Computed values

PET-OMAD-S (machine-learned potential) gives ordered BePbAs0.5P1.5 (No. 160) a heat of formation of 0.10 eV atom⁻¹.